| crystal | space group | system | theory | remark | result |
|---|---|---|---|---|---|
| melt-quenched amorphous InGaZnO₄ (quench rate 3 K/ps) | - | Ga atom (bonded to 5 O; 1.60 Å from the defect) at an O vacancy holding one H (charge +1; as H on metal; the missing O was bonded to 3 Ga; nearest metals Ga at 1.6 Å, Ga at 2.1 Å, Ga at 2.7 Å, Ga at 2.8 Å and In at 3.3 Å) | HSE06 on r2SCAN geometries | such values missed their lab check; a learned potential made the glass; includes a lasting rearrangement of the glass | quadrupole interaction constant C_Q of the ⁷¹Ga nucleus -9.2 MHz |
| the gas-phase ion-pair formation e⁻ + SiCl2(OH2) → SiCl2⁻ + H2O⁺ + e⁻ | - | - | PBE0-D3(BJ)//ωB97X-D3(BJ) | not checked against measurements | thermodynamic energy threshold E_thr at 0 K 11.60 eV |
| β-silicon nitride | - | C_Si–Ge_Si complex, charge -2, atom: N with 1 C at 1.48 Å, 1 Si at 1.72 Å and 1 Ge at 1.86 Å, 1.5 Å from the defect | r2SCAN meta-GGA | - | net Bader charge on N in the ground state -1.69 e; Bader charge difference Δq of N (defective minus pristine crystal) 0.64 e |
| a-Al₂O₃ slab with 7.2 surface OH per nm² | - | reaction O-H* + SiPh(OMe)3 → O-SiPh(OMe)2* + MeOH (SiPh(OMe)3 = trimethoxy(phenyl)silane), 2.22 nm² cell, gas at 10 Pa | transition-state theory on HSE06-D3(BJ)//r2SCAN+rVV10 | r2SCAN+rVV10 missed its lab check on sticking probabilities; a higher saddle may lie on the way; a lower path may exist; an unconfirmed saddle; one patch of a glass that a learned potential made; the saddle may be that of another motion; the slab has a lower form; with estimated vibrations | log10 of the net rate per site in s⁻¹ at 150 °C, ignoring competing reactions 4.3; log10 of the net rate per site in s⁻¹ at 250 °C, ignoring competing reactions 4.2; log10 of the net rate per site in s⁻¹ at 350 °C, ignoring competing reactions 4.2; log10 of the net rate per site in s⁻¹ at 450 °C, ignoring competing reactions 4.1 |
| bare Si-Co-Si-terminated CoSi₂(111) surface | - | reaction MoO2Cl2 → MoOCl2* + O*, 1.10 nm² cell, gas at 10 Pa | transition-state theory on r2SCAN+rVV10 | this method missed its lab check on sticking probabilities; a higher saddle may lie on the way; other bonds change too; the adsorbed molecule has a nearly broken bond; with estimated vibrations | log₁₀ of the Arrhenius prefactor for the surface reaction starting from the adsorbed state, in s⁻¹, at 250 °C 12.6; log10[k(250 °C)/s⁻¹] for the adsorbed precursor state reacting 3.2 |
| pair of neutral V and Te atoms in vacuum | - | lowest electronic state found, relative to the separate atoms | scalar-relativistic ωB97M-V | not checked against measurements | interaction energy at a separation of 0.7 Å 627.2 eV; interaction energy at a separation of 0.8 Å 393.1 eV; interaction energy at a separation of 0.9 Å 258.4 eV; interaction energy at a separation of 1 Å 172.4 eV; interaction energy at a separation of 1.1 Å 114.6 eV; interaction energy at a separation of 1.2 Å 74.78 eV |
| interstitial carbon impurity at a Σ5 [001](310) symmetric tilt boundary in RuAl (CsCl structure) | - | 3.55 solute atoms per nm² | r2SCAN + Landauer transport | this method missed its lab check on pure metals' clean boundaries; the solute changed the boundary's structure; may not be converged | solute contribution to the specific grain boundary resistance -0.32 fΩ m²; AR 2.08 fΩ m²; R̄ 73.0 %; Landauer conductance per unit area 0.3519 ×10¹⁵ S/m² |
| the aqueous cleavage of the Si-N bond of Si(OH)3-N(SiH3)2 (a cluster model of silicon nitride) by HF2⁻ with NH4⁺ | - | 3 further explicit waters, etchant at 1 mol/L, its parts already together, associative path | ωB97M-V/C-PCM//B3LYP-D4 | this method missed its lab check | ΔG(separated reactants → reactant complex) at 25 °C 27.5 kJ mol⁻¹; first transition-state free energy with respect to infinitely separated reactants (silicon–fluorine bond formation and hydrogen transfer, 25 °C) 55.1 kJ mol⁻¹; Gibbs free energy of the first intermediate (adduct) relative to the separated reactants at 25 °C 43.6 kJ mol⁻¹; ΔG(separated reactants → TS2) at 25 °C (H transfer) 65.6 kJ mol⁻¹; second-intermediate free energy referenced to the free reactants (adduct, 25 °C) 27.1 kJ mol⁻¹; G(TS3, Si-N breaking) − ΣG(isolated reactants) at 25 °C 26.9 kJ mol⁻¹ |
| gas-phase dissociation YH(vinyl)2⁻ → YH(vinyl) + C2H3⁻ | - | - | ωB97M-V//ωB97X-D3(BJ) | not checked against measurements | D(0 K) 3.31 eV |
| zinc-blende GaAs | F-43m | S on As's site next to Si on As's site, charge 0, Cs symmetry, local vibrational mode: the 3rd highest of 3, mainly a stretch of Ga-Si | PBEsol at r2SCAN's lattice | - | harmonic vibrational frequency (64-site supercell, single k-point) 374 cm-1 |
| elementary step CH₂CHC* + * → CH₂CC* + H* on Ir(211) | - | - | rev-vdW-DF2 | - | carbon-hydrogen distance in the activated complex (bond being broken) 1.50 Å; magnitude of the TS imaginary frequency with the slab atoms held fixed 853 cm-1; net QTAIM charge on the adsorbate in the transition state -0.47 e; ZPE correction to the forward barrier -0.13 eV |
| pristine Mo(110) | - | ordered monolayer of the alkyne C6H10 (R-C≡CH → RCC* + ½ H2, R = butyl), 4.77 molecules per nm², 1 per cell | rev-vdW-DF2 | - | n(gauche) for the tail bonds 0 per cell; average number of bonds formed with the substrate 6 per molecule; average length of the bonds between the molecule's carbon and surface molybdenum 2.22 Å |